Computed values

Crystal  Space group  System  Functional  Remark  Result
Cd<sub>7</sub>MgTe<sub>8</sub>  F-43m  CB electrons  r2SCAN + spin-orbit coupling  -  600 K Seebeck coefficient when doped to 1e+18 carriers per cubic centimeter -302 μV K⁻¹; 600 K Seebeck coefficient when doped to 1e+19 carriers per cubic centimeter -130 μV K⁻¹; 600 K Seebeck coefficient when doped to 1e+20 carriers per cubic centimeter -42 μV K⁻¹
BPS4  I222  electrons  HSE06 + spin-orbit coupling  -  600 K Seebeck coefficient when doped to 1e+18 carriers per cubic centimeter -642 μV K⁻¹; 600 K Seebeck coefficient when doped to 1e+19 carriers per cubic centimeter -444 μV K⁻¹; 600 K Seebeck coefficient when doped to 1e+20 carriers per cubic centimeter -250 μV K⁻¹; 600 K Seebeck coefficient when doped to 1e+21 carriers per cubic centimeter -89 μV K⁻¹
TaMg<sub>2</sub>LaN<sub>4</sub>  Pmn2<sub>1</sub>  hole transport  HSE06 + spin-orbit coupling  -  600 K Seebeck coefficient when doped to 1e+18 carriers per cubic centimeter 726 μV K⁻¹; 600 K Seebeck coefficient when doped to 1e+19 carriers per cubic centimeter 528 μV K⁻¹; 600 K Seebeck coefficient when doped to 1e+20 carriers per cubic centimeter 331 μV K⁻¹; 600 K Seebeck coefficient when doped to 1e+21 carriers per cubic centimeter 152 μV K⁻¹
AuF  P2<sub>1</sub>/m  CB electrons  HSE06 + spin-orbit coupling  -  600 K Seebeck coefficient when doped to 1e+18 carriers per cubic centimeter 130 μV K⁻¹; 600 K Seebeck coefficient when doped to 1e+19 carriers per cubic centimeter 13 μV K⁻¹; 600 K Seebeck coefficient when doped to 1e+20 carriers per cubic centimeter -277 μV K⁻¹; 600 K Seebeck coefficient when doped to 1e+21 carriers per cubic centimeter -138 μV K⁻¹
MgBaO<sub>2</sub>  P4/nmm  hole transport  r2SCAN + spin-orbit coupling  -  600 K Seebeck coefficient when doped to 1e+18 carriers per cubic centimeter 830 μV K⁻¹; 600 K Seebeck coefficient when doped to 1e+19 carriers per cubic centimeter 631 μV K⁻¹; 600 K Seebeck coefficient when doped to 1e+20 carriers per cubic centimeter 433 μV K⁻¹; 600 K Seebeck coefficient when doped to 1e+21 carriers per cubic centimeter 234 μV K⁻¹
KLiBeF4  P63  electrons  r2SCAN + spin-orbit coupling  -  600 K Seebeck coefficient when doped to 1e+18 carriers per cubic centimeter -530 μV K⁻¹; 600 K Seebeck coefficient when doped to 1e+19 carriers per cubic centimeter -334 μV K⁻¹; 600 K Seebeck coefficient when doped to 1e+20 carriers per cubic centimeter -152 μV K⁻¹
LiClO4  Pnma  electrons  HSE06 + spin-orbit coupling  -  600 K Seebeck coefficient when doped to 1e+18 carriers per cubic centimeter -553 μV K⁻¹; 600 K Seebeck coefficient when doped to 1e+19 carriers per cubic centimeter -356 μV K⁻¹; 600 K Seebeck coefficient when doped to 1e+20 carriers per cubic centimeter -172 μV K⁻¹; 600 K Seebeck coefficient when doped to 1e+21 carriers per cubic centimeter -55 μV K⁻¹
In<sub>2</sub>BaSe<sub>2</sub>S<sub>2</sub>  Cccm  hole transport  HSE06 + spin-orbit coupling  -  600 K Seebeck coefficient when doped to 1e+18 carriers per cubic centimeter 625 μV K⁻¹; 600 K Seebeck coefficient when doped to 1e+19 carriers per cubic centimeter 428 μV K⁻¹; 600 K Seebeck coefficient when doped to 1e+20 carriers per cubic centimeter 242 μV K⁻¹; 600 K Seebeck coefficient when doped to 1e+21 carriers per cubic centimeter 101 μV K⁻¹
AgBiMo2O8  I-4m2  electrons  r2SCAN + spin-orbit coupling  -  600 K Seebeck coefficient when doped to 1e+18 carriers per cubic centimeter -720 μV K⁻¹; 600 K Seebeck coefficient when doped to 1e+19 carriers per cubic centimeter -522 μV K⁻¹; 600 K Seebeck coefficient when doped to 1e+20 carriers per cubic centimeter -326 μV K⁻¹; 600 K Seebeck coefficient when doped to 1e+21 carriers per cubic centimeter -141 μV K⁻¹
Te<sub>3</sub>Se<sub>4</sub>  C2/m  CB electrons  r2SCAN + spin-orbit coupling  The undoped crystal's own electrons and holes change the coefficient by 10 μV/K or more up to 10²¹ per cm³ at 300 K, up to 10²¹ at 600 K and up to 10²¹ at 900 K, and the second set's often at heavier doping and lower temperature too. Those values, of which some even have their sign reversed, hang on the overlap, and on giving electrons and holes the same relaxation time. r2SCAN can close a real gap. HSE06 gives these bands no gap  600 K Seebeck coefficient when doped to 1e+18 carriers per cubic centimeter 4 μV K⁻¹; 600 K Seebeck coefficient when doped to 1e+19 carriers per cubic centimeter 4 μV K⁻¹; 600 K Seebeck coefficient when doped to 1e+20 carriers per cubic centimeter 5 μV K⁻¹; 600 K Seebeck coefficient when doped to 1e+21 carriers per cubic centimeter 17 μV K⁻¹
Mo<sub>2</sub>Sr<sub>3</sub>N<sub>6</sub>  Imm2  CB electrons  HSE06 + spin-orbit coupling  -  600 K Seebeck coefficient when doped to 1e+18 carriers per cubic centimeter -594 μV K⁻¹; 600 K Seebeck coefficient when doped to 1e+19 carriers per cubic centimeter -396 μV K⁻¹; 600 K Seebeck coefficient when doped to 1e+20 carriers per cubic centimeter -205 μV K⁻¹; 600 K Seebeck coefficient when doped to 1e+21 carriers per cubic centimeter -65 μV K⁻¹
VLiK<sub>2</sub>O<sub>4</sub>  C2/m  CB electrons  HSE06 + spin-orbit coupling  The electrons are so heavy that they may hop rather than move in bands, which the calculation assumes  600 K Seebeck coefficient when doped to 1e+18 carriers per cubic centimeter -822 μV K⁻¹; 600 K Seebeck coefficient when doped to 1e+19 carriers per cubic centimeter -623 μV K⁻¹; 600 K Seebeck coefficient when doped to 1e+20 carriers per cubic centimeter -425 μV K⁻¹; 600 K Seebeck coefficient when doped to 1e+21 carriers per cubic centimeter -228 μV K⁻¹
MgNaAs  P4/nmm  CB electrons  r2SCAN + spin-orbit coupling  -  600 K Seebeck coefficient when doped to 1e+18 carriers per cubic centimeter -362 μV K⁻¹; 600 K Seebeck coefficient when doped to 1e+19 carriers per cubic centimeter -180 μV K⁻¹; 600 K Seebeck coefficient when doped to 1e+20 carriers per cubic centimeter -89 μV K⁻¹
BiCa<sub>2</sub>  I4/mmm  CB electrons  r2SCAN + spin-orbit coupling  The undoped crystal's own electrons and holes change the coefficient by 10 μV/K or more up to 10¹⁹ per cm³ at 300 K, up to 10²⁰ at 600 K and up to 10²⁰ at 900 K, and the second set's often at heavier doping and lower temperature too. Those values hang on the gap, and on giving electrons and holes the same relaxation time. r2SCAN usually makes a gap too narrow. HSE06 gives these bands a gap of 0.44 eV  600 K Seebeck coefficient when doped to 1e+18 carriers per cubic centimeter -94 μV K⁻¹; 600 K Seebeck coefficient when doped to 1e+19 carriers per cubic centimeter -104 μV K⁻¹; 600 K Seebeck coefficient when doped to 1e+20 carriers per cubic centimeter -145 μV K⁻¹; 600 K Seebeck coefficient when doped to 1e+21 carriers per cubic centimeter -51 μV K⁻¹
MoO<sub>3</sub>  Pnma  CB electrons  r2SCAN + spin-orbit coupling  -  600 K Seebeck coefficient when doped to 1e+18 carriers per cubic centimeter -689 μV K⁻¹; 600 K Seebeck coefficient when doped to 1e+19 carriers per cubic centimeter -491 μV K⁻¹; 600 K Seebeck coefficient when doped to 1e+20 carriers per cubic centimeter -294 μV K⁻¹; 600 K Seebeck coefficient when doped to 1e+21 carriers per cubic centimeter -107 μV K⁻¹
Ba<sub>2</sub>GeSe<sub>2</sub>S<sub>2</sub>  P2<sub>1</sub>/m  hole transport  r2SCAN + spin-orbit coupling  -  600 K Seebeck coefficient when doped to 1e+18 carriers per cubic centimeter 609 μV K⁻¹; 600 K Seebeck coefficient when doped to 1e+19 carriers per cubic centimeter 412 μV K⁻¹; 600 K Seebeck coefficient when doped to 1e+20 carriers per cubic centimeter 222 μV K⁻¹; 600 K Seebeck coefficient when doped to 1e+21 carriers per cubic centimeter 65 μV K⁻¹
BeZnGe2As4  I-4  electrons  r2SCAN + spin-orbit coupling  The undoped crystal's own electrons and holes change the coefficient by 10 μV/K or more up to 10¹⁸ per cm³ at 900 K, and the second set's often at heavier doping and lower temperature too. Those values hang on the gap, and on giving electrons and holes the same relaxation time. r2SCAN usually makes a gap too narrow. HSE06 gives these bands a gap of 1.20 eV  600 K Seebeck coefficient when doped to 1e+18 carriers per cubic centimeter -502 μV K⁻¹; 600 K Seebeck coefficient when doped to 1e+19 carriers per cubic centimeter -312 μV K⁻¹; 600 K Seebeck coefficient when doped to 1e+20 carriers per cubic centimeter -169 μV K⁻¹; 600 K Seebeck coefficient when doped to 1e+21 carriers per cubic centimeter -95 μV K⁻¹
Bi<sub>2</sub>CaB<sub>4</sub>O<sub>10</sub>  P-1  hole transport  HSE06 + spin-orbit coupling  -  600 K Seebeck coefficient when doped to 1e+18 carriers per cubic centimeter 733 μV K⁻¹; 600 K Seebeck coefficient when doped to 1e+19 carriers per cubic centimeter 534 μV K⁻¹; 600 K Seebeck coefficient when doped to 1e+20 carriers per cubic centimeter 335 μV K⁻¹; 600 K Seebeck coefficient when doped to 1e+21 carriers per cubic centimeter 127 μV K⁻¹
Rb<sub>2</sub>H<sub>7</sub>P<sub>3</sub>O<sub>9</sub>  P-1  hole transport  HSE06 + spin-orbit coupling  The holes are so heavy that they may hop rather than move in bands, which the calculation assumes  600 K Seebeck coefficient when doped to 1e+18 carriers per cubic centimeter 818 μV K⁻¹; 600 K Seebeck coefficient when doped to 1e+19 carriers per cubic centimeter 619 μV K⁻¹; 600 K Seebeck coefficient when doped to 1e+20 carriers per cubic centimeter 420 μV K⁻¹; 600 K Seebeck coefficient when doped to 1e+21 carriers per cubic centimeter 219 μV K⁻¹
BiNa<sub>3</sub>O<sub>4</sub>  P2/c  CB electrons  r2SCAN + spin-orbit coupling  -  600 K Seebeck coefficient when doped to 1e+18 carriers per cubic centimeter -475 μV K⁻¹; 600 K Seebeck coefficient when doped to 1e+19 carriers per cubic centimeter -281 μV K⁻¹; 600 K Seebeck coefficient when doped to 1e+20 carriers per cubic centimeter -114 μV K⁻¹
half-Heusler PtTiGe  F-43m  hole transport  r2SCAN + spin-orbit coupling  The undoped crystal's own electrons and holes change the coefficient by 10 μV/K or more up to 10¹⁹ per cm³ at 900 K, and the second set's often at heavier doping and lower temperature too. Those values hang on the gap, and on giving electrons and holes the same relaxation time  600 K Seebeck coefficient when doped to 1e+18 carriers per cubic centimeter 681 μV K⁻¹; 600 K Seebeck coefficient when doped to 1e+19 carriers per cubic centimeter 484 μV K⁻¹; 600 K Seebeck coefficient when doped to 1e+20 carriers per cubic centimeter 289 μV K⁻¹; 600 K Seebeck coefficient when doped to 1e+21 carriers per cubic centimeter 123 μV K⁻¹
Nb<sub>4</sub>SnBa<sub>6</sub>O<sub>18</sub>  R-3m  CB electrons  r2SCAN + spin-orbit coupling  -  600 K Seebeck coefficient when doped to 1e+18 carriers per cubic centimeter -816 μV K⁻¹; 600 K Seebeck coefficient when doped to 1e+19 carriers per cubic centimeter -617 μV K⁻¹; 600 K Seebeck coefficient when doped to 1e+20 carriers per cubic centimeter -419 μV K⁻¹; 600 K Seebeck coefficient when doped to 1e+21 carriers per cubic centimeter -221 μV K⁻¹
Y3Ag3SnS8  R-3m  electrons  r2SCAN + spin-orbit coupling  The undoped crystal's own electrons and holes change the coefficient by 10 μV/K or more up to 10¹⁹ per cm³ at 600 K and up to 10¹⁹ at 900 K, and the second set's often at heavier doping and lower temperature too. Those values hang on the gap, and on giving electrons and holes the same relaxation time. r2SCAN usually makes a gap too narrow. HSE06 gives these bands a gap of 1.05 eV  600 K Seebeck coefficient when doped to 1e+18 carriers per cubic centimeter -206 μV K⁻¹; 600 K Seebeck coefficient when doped to 1e+19 carriers per cubic centimeter -331 μV K⁻¹; 600 K Seebeck coefficient when doped to 1e+20 carriers per cubic centimeter -164 μV K⁻¹; 600 K Seebeck coefficient when doped to 1e+21 carriers per cubic centimeter -30 μV K⁻¹
CdHgTeSe  R3m  hole transport  r2SCAN + spin-orbit coupling  The undoped crystal's own electrons and holes change the coefficient by 10 μV/K or more up to 10¹⁹ per cm³ at 300 K, up to 10¹⁹ at 600 K and up to 10²⁰ at 900 K, and the second set's often at heavier doping and lower temperature too. Those values, of which some even have their sign reversed, hang on the overlap, and on giving electrons and holes the same relaxation time. r2SCAN can close a real gap. HSE06 gives these bands a gap of 0.10 eV  600 K Seebeck coefficient when doped to 1e+18 carriers per cubic centimeter -20 μV K⁻¹; 600 K Seebeck coefficient when doped to 1e+19 carriers per cubic centimeter 84 μV K⁻¹; 600 K Seebeck coefficient when doped to 1e+20 carriers per cubic centimeter 125 μV K⁻¹; 600 K Seebeck coefficient when doped to 1e+21 carriers per cubic centimeter 47 μV K⁻¹
TmO<sub>2</sub>H<sub>2</sub>Cl  P2<sub>1</sub>/m  CB electrons  HSE06  -  600 K Seebeck coefficient when doped to 1e+18 carriers per cubic centimeter -586 μV K⁻¹; 600 K Seebeck coefficient when doped to 1e+19 carriers per cubic centimeter -389 μV K⁻¹; 600 K Seebeck coefficient when doped to 1e+20 carriers per cubic centimeter -201 μV K⁻¹; 600 K Seebeck coefficient when doped to 1e+21 carriers per cubic centimeter -73 μV K⁻¹
TaRhO<sub>4</sub>  I4<sub>1</sub>md  CB electrons  r2SCAN + spin-orbit coupling  The undoped crystal's own electrons and holes change the coefficient by 10 μV/K or more up to 10¹⁸ per cm³ at 900 K, and the second set's often at heavier doping and lower temperature too. Those values hang on the gap, and on giving electrons and holes the same relaxation time. r2SCAN usually makes a gap too narrow. HSE06 gives these bands a gap of 2.72 eV  600 K Seebeck coefficient when doped to 1e+18 carriers per cubic centimeter -741 μV K⁻¹; 600 K Seebeck coefficient when doped to 1e+19 carriers per cubic centimeter -542 μV K⁻¹; 600 K Seebeck coefficient when doped to 1e+20 carriers per cubic centimeter -345 μV K⁻¹; 600 K Seebeck coefficient when doped to 1e+21 carriers per cubic centimeter -158 μV K⁻¹
cubic W<sub>2</sub>ZrO<sub>8</sub>  P2<sub>1</sub>3  hole transport  r2SCAN + spin-orbit coupling  The holes are so heavy that they may hop rather than move in bands, which the calculation assumes  600 K Seebeck coefficient when doped to 1e+18 carriers per cubic centimeter 799 μV K⁻¹; 600 K Seebeck coefficient when doped to 1e+19 carriers per cubic centimeter 600 μV K⁻¹; 600 K Seebeck coefficient when doped to 1e+20 carriers per cubic centimeter 402 μV K⁻¹; 600 K Seebeck coefficient when doped to 1e+21 carriers per cubic centimeter 200 μV K⁻¹
Ba2Sr3CaMg2Si4O16  Pm  electrons  r2SCAN + spin-orbit coupling  -  600 K Seebeck coefficient when doped to 1e+18 carriers per cubic centimeter -477 μV K⁻¹; 600 K Seebeck coefficient when doped to 1e+19 carriers per cubic centimeter -282 μV K⁻¹; 600 K Seebeck coefficient when doped to 1e+20 carriers per cubic centimeter -113 μV K⁻¹
CuErBaS<sub>3</sub>  Cmcm  CB electrons  HSE06  -  600 K Seebeck coefficient when doped to 1e+18 carriers per cubic centimeter -511 μV K⁻¹; 600 K Seebeck coefficient when doped to 1e+19 carriers per cubic centimeter -315 μV K⁻¹; 600 K Seebeck coefficient when doped to 1e+20 carriers per cubic centimeter -138 μV K⁻¹
monoclinic ScOF  -  hole transport  r2SCAN + spin-orbit coupling  -  600 K Seebeck coefficient when doped to 1e+18 carriers per cubic centimeter 832 μV K⁻¹; 600 K Seebeck coefficient when doped to 1e+19 carriers per cubic centimeter 633 μV K⁻¹; 600 K Seebeck coefficient when doped to 1e+20 carriers per cubic centimeter 435 μV K⁻¹; 600 K Seebeck coefficient when doped to 1e+21 carriers per cubic centimeter 240 μV K⁻¹
brownmillerite In<sub>2</sub>Sr<sub>2</sub>O<sub>5</sub>  -  hole transport  HSE06 + spin-orbit coupling  -  600 K Seebeck coefficient when doped to 1e+18 carriers per cubic centimeter 590 μV K⁻¹; 600 K Seebeck coefficient when doped to 1e+19 carriers per cubic centimeter 391 μV K⁻¹; 600 K Seebeck coefficient when doped to 1e+20 carriers per cubic centimeter 194 μV K⁻¹; 600 K Seebeck coefficient when doped to 1e+21 carriers per cubic centimeter 34 μV K⁻¹
MgK<sub>2</sub>B<sub>4</sub>N<sub>4</sub>H<sub>20</sub>  I4<sub>1</sub>/a  hole transport  HSE06 + spin-orbit coupling  The holes are so heavy that they may hop rather than move in bands, which the calculation assumes  600 K Seebeck coefficient when doped to 1e+18 carriers per cubic centimeter 787 μV K⁻¹; 600 K Seebeck coefficient when doped to 1e+19 carriers per cubic centimeter 588 μV K⁻¹; 600 K Seebeck coefficient when doped to 1e+20 carriers per cubic centimeter 390 μV K⁻¹; 600 K Seebeck coefficient when doped to 1e+21 carriers per cubic centimeter 188 μV K⁻¹